* Ge2Zn3O5 in Cm, #8: r2SCAN+rVV10 formation energy from the elements -1.37 eV/atom
* Rb2TaMnF6 in Fm-3m, #225: SCAN formation energy from the elements -2.60 eV/atom
* HfW2TiO8 in Imm2, #44: r2SCAN formation energy from the elements -2.68 eV/atom
* AgAu3Sn in Cm, #8: r2SCAN+rVV10 (remark: doubtful: it includes the strain energy of another functional's geometry) formation energy from the elements -0.05 eV/atom
* ZnBiInS4 in Imma, #74: PBEsol formation energy from the elements -0.53 eV/atom
* ZnPt2Si2 in C2/m, #12: r2SCAN+rVV10 formation energy from the elements -0.52 eV/atom
* Sc2O2Se in P-3m1, #164: rVV10 formation energy from the elements -3.07 eV/atom
* Li2PbGeS4 in I-42m, #121: HSE06 formation energy from the elements -0.90 eV/atom
* Cs2KRbAu2P2 in Pm, #6: PBEsol formation energy from the elements -0.46 eV/atom
* Ga4Al3Sb4As3 in R3m: HSE06 (remark: doubtful: it includes the strain energy of another functional's geometry) formation energy from the elements -0.36 eV/atom
* TaTiN in P4/nmm: LDA formation energy from the elements -1.06 eV/atom
* Al4As2PSb in I-4: r2SCAN formation energy from the elements -0.54 eV/atom
* Y2Sc2CSn2 in I4/mmm, #139: rVV10 formation energy from the elements -0.81 eV/atom
* aluminum monotelluride (AlTe) in P6_3/mmc, #194: rev-vdW-DF2 formation energy from the elements -0.23 eV/atom
* Ti2TaNbC4 in Pmm2, #25: MACE-MPA-0 (machine-learned potential) formation energy from the elements -0.79 eV/atom
* Ca2H3Br in P-3m1, #164: HSE06 formation energy from the elements -1.02 eV/atom